formula & space group & case & functional & remark & result \\
\hline
CaRh2B2 & Fddd & r2SCAN structure, axes a < b < c & DFT-r2SCAN & - & product ρλ of resistivity and mean free path (constant mean free path, along a) 34.7 ×10⁻¹⁶ Ω m²; product ρλ of resistivity and mean free path (constant mean free path, along b) 32.9 ×10⁻¹⁶ Ω m²; product ρλ of resistivity and mean free path (constant mean free path, along c) 63.5 ×10⁻¹⁶ Ω m²; product ρλ of resistivity and mean free path (constant mean free path, from the conductivity's mean over directions) 40.1 ×10⁻¹⁶ Ω m² \\
gas-phase dissociative ionization e⁻ + AlCpCl → AlCp⁺ + Cl + 2 e⁻ & - & - & PBE0-D3(BJ)//ωB97X-D3(BJ) & not checked against measurements & thermochemical threshold energy at 0 K 10.35 eV \\
amorphous Ga-Zn oxide (Ga:Zn = 5:1) & - & O atom (bonded to 3 Ga at 1.86 to 1.90 Å) (the 2nd highest in coupling of 3 such), defect-free, quenched sample 2 & r2SCAN with semicore states & such values missed their lab check; a learned potential made the glass & quadrupole coupling C_Q of ¹⁷O 5.26 MHz \\
gas-phase dissociation nBuOH → nBu + OH & - & parent molecule: 1-butanol & CCSD(T)//ωB97X-D3(BJ) & not checked against measurements & bond dissociation energy at 0 K 3.97 eV \\
pristine Ru(0001) & - & reaction [C2H3O2]* + Ru(dmbd)(CO)3 → [C2H3O2]Ru(dmbd)(CO)2* + CO (Ru(dmbd)(CO)3 = tricarbonyl(2,3-dimethylbutadiene)ruthenium) at a full inhibitor layer of acetic acid (bound by AcOH → C2H3O2* + ½ H2; 7.6 per nm²), 1.57 nm² cell & optB88-vdW//r2SCAN+rVV10 & not checked against measurements; an unconfirmed saddle & transition-state energy (relative to the separated reactants) 1.73 eV; activation barrier (from the adsorbed state) 2.30 eV \\
the second transition state in the aqueous oxidation of the Si-Si bond of SiH2(OH)-Si(SiH3)3 (a cluster model of silicon) by peracetic acid & - & 3 further explicit waters, etchant at 1 mol/L, multistep oxidation; at this point: Si-O forms, Si-Si breaks and O-O breaks & ωB97M-V/SMD//B3LYP-D4 & - & Si-Si Wiberg bond order (bond to the leaving group) 0.74; intrinsic atomic orbital charge on the central Si 1.02 e; intrinsic atomic orbital charge on the leaving Si -0.23 e \\
diffusion of the Cu vacancy along the coincidence interface of Al-terminated θ-CuAl2(001) with O-terminated α-quartz SiO2(0001) & - & matched at 3:5 surface cells, rotated by 15°, SiO2 strained by 3.5% and -0.4% & DFT-PBEsol & the same calculation in r2SCAN missed its lab check; an idealized interface & segregation energy from the same defect in bulk CuAl2 (negative if bound) -0.68 eV \\
phosphorus substituted for titanium at the (113) twin boundary in C54-structured TiSi2 & - & substituting for Ti 1.0 Å from the boundary plane, one solute atom per 0.72 nm², with a the shortest axis and c the longest & DFT-r2SCAN & not checked against measurements; the solute relaxes over 1 Å off that site & segregation energy from a substitutional site in bulk TiSi2 (negative if bound) -1.40 eV \\
gaseous ReMe4 & - & name: tetramethylrhenium & binary-encounter-Bethe (BEB) theory on Hartree-Fock orbitals with an ωB97M-V threshold & not checked against measurements; Hartree-Fock's electronic state may differ from DFT's & electron-impact ionization rate coefficient (Maxwellian electrons, kT = 2 eV) 8.8e-16 m³/s; electron-impact ionization rate coefficient (Maxwellian electrons, kT = 3 eV) 5e-15 m³/s; electron-impact ionization rate coefficient (Maxwellian electrons, kT = 5 eV) 2.8e-14 m³/s; electron-impact ionization rate coefficient (Maxwellian electrons, kT = 10 eV) 1.3e-13 m³/s \\
initially bare bixbyite In2O3(111) surface after replacement of 5.1 O/nm² with F (2 F per O replaced) & - & reaction O(surface) + F2(g) → 2 F(surface) + 1/2 O2(g), 1.78 nm² cell & rev-vdW-DF2//r2SCAN+rVV10 & not checked against measurements; a rebuilt layer, which a real surface needn't reach & mean reaction energy (from zero up to this coverage) -4.39 eV \\
Si & Fd-3m & cleavage through a sheet of Ge on Si sites in the (111) plane, 1.95 Ge per nm² or 1 per 4 primitive cells of the plane, neutral cell, cut between atomic planes 2.36 Å apart & DFT-r2SCAN & on a k-mesh that may miss the band edges & calculated band gap (at a rigid opening of 2.2 Å) 0.38 eV \\
electron-induced heterolytic cleavage SF3Br → SF2Br⁺ + F⁻ in the gas phase & - & - & CCSD(T)//ωB97X-D3(BJ) & not checked against measurements & thermochemical threshold energy at 0 K 8.35 eV \\
aqueous equilibrium [TiO(H2O)5]²⁺ + NO3⁻ + H⁺ ⇌ [Ti(NO3)(OH)(H2O)4]²⁺ + H2O & - & ligand, in any protonation state: nitrate & ωB97M-V/SMD//B3LYP-D4 with 12 explicit outer waters & not checked against measurements, and ωB97M-V/SMD's mean absolute error on binding constants is 1.8 log units & log10 of the equilibrium constant at 25 °C -5.8; standard Gibbs energy of reaction at 25 °C 33.0 kJ/mol \\
amorphous In-Ga-Zn oxide (In:Ga:Zn = 5:1:6) & - & Zn atom (bonded to 4 O; 2.89 Å from the defect) at an O vacancy (charge +2; the missing O was bonded to 1 In and 3 Zn; nearest metals Zn at 1.8 Å, Zn at 2.4 Å, Zn at 2.5 Å, Zn at 2.9 Å and In at 3.2 Å) & DFT-r2SCAN & such values missed their lab check; a learned potential made the glass & quadrupole coupling C_Q of ⁶⁷Zn -8.6 MHz; field-gradient asymmetry η 0.29 \\
freestanding (101)-oriented HfO2 thin film 8 cation layers thick, cut from the ferroelectric orthorhombic Pca2_1 phase & - & polar axis c, with 1 × (NH2⁻ added on the positive face and H⁺ added on the negative face) per 36 Å² cell & one-shot HSE06 on r2SCAN+rVV10 orbitals and geometries & not checked against measurements & surface energy (mean of both faces, relative to the crystal and free NH3 at 0 K) 1.40 J/m2; energy relative to the bulk monoclinic (P21/c) phase and free NH3 at 0 K 468.2 meV per cation; energy of the crystal that it was cut from relative to the bulk monoclinic (P21/c) phase 71.9 meV per cation; energy change from the bare film (per pair of charges put on the faces, taking up NH3, negative if favorable) -2.432 eV \\
bare CoO(100) & - & reaction Co* + TiCl4(g) → [1 Ti in Co's place, with 2 Cl adsorbed]* + CoCl2(g) at a top Co atom (originally bonded to 5 O), 1.42 nm² cell & r2SCAN+rVV10 & not checked against measurements; a structure isn't fully relaxed & reaction energy of the conversion -1.12 eV \\
amorphous In-Ga-Zn oxide (In:Ga:Zn = 5:1:3) & - & Zn atom (bonded to 5 O at 1.98 to 2.30 Å), defect-free, quenched sample 2 & HSE06 on r2SCAN geometries & such values missed their lab check; a learned potential made the glass & quadrupole coupling C_Q of ⁶⁷Zn 8.2 MHz \\
gas-phase dissociative electron attachment e⁻ + Nb(OEt) → Nb⁻ + OEt & - & - & B2GP-PLYP-D3(BJ)//ωB97X-D3(BJ) & not checked against measurements; an atom's spin-orbit lowering may be too small; a structure keeps a stray imaginary mode & thermochemical threshold energy at 0 K 3.65 eV \\
the gas-phase reaction ZnH(OMe) → ZnH + OMe & - & - & ωB97M-V//PBE0-D3(BJ) & not checked against measurements & bond dissociation enthalpy at 298 K 356.6 kJ/mol; Gibbs energy of reaction at 298 K and 1 bar 315 kJ/mol; Gibbs energy of reaction at 500 K and 1 bar 285 kJ/mol; Gibbs energy of reaction at 700 K and 1 bar 256 kJ/mol \\
pristine Mo(110) & - & dicarbonyl(methylcyclopentadienyl)(nitrosyl)molybdenum adsorbed on a full inhibitor layer of acetylacetone (enol) (bound by Hacac → C5H7O2* + ½ H2; 3.3 per nm²), less one molecule per cell,, 1.54 nm² cell & transition-state theory on r2SCAN+rVV10 & not checked against measurements; with estimated vibrations & Arrhenius activation energy of molecular desorption (250 °C) 1.01 eV; log10 of the prefactor of molecular desorption in s⁻¹ (250 °C) 21.4; log10 of the rate constant of molecular desorption in s⁻¹ (150 °C) 9.3; log10 of the rate constant of molecular desorption in s⁻¹ (250 °C) 11.6 \\
reaction NiO(EtCp)* → Ni(EtCp)* + O* on Ni(111) & - & - & rev-vdW-DF2 & this method puts whole depositions too far uphill & reaction energy (each species adsorbed separately) -0.17 eV \\
diamond (carbon) & - & Zr interstitial defect, in the lowest form on its migration path & DFT-HSE06 & depends on the cell's size; the same calculation in r2SCAN missed its lab check & lowest principal value of the elastic dipole (positive if it expands the crystal) (charge 0) 53.2 eV; middle principal value of the elastic dipole (positive if it expands the crystal) (charge 0) 63.2 eV; highest principal value of the elastic dipole (positive if it expands the crystal) (charge 0) 123.2 eV \\
the third transition state in the aqueous cleavage of the Si-Ge bond of Si(GeH3)3-GeH3 (a cluster model of SiGe) by HF & - & 3 further explicit waters, etchant at 1 mol/L, associative path; at this point: 2 H transfers & B3LYP-D4/C-PCM & - & Si-Ge distance (bond to the leaving group) 3.841 Å; magnitude of the imaginary frequency 516 cm-1 \\
Ge_db (back-bonded to three O) near the interface of a nitrided GeO2 film on a Ge(001) substrate & - & 5.1 Å into the amorphous GeO2 from interface 1, total charge 0, reaction: Ge• + H2 → Ge-H + H & DFT-r2SCAN & one path at one site in one model; the end was held apart, and is no minimum; not checked against measurements & energy of the final state relative to the neutral dangling bond alone and H2 in the gas 1.03 eV \\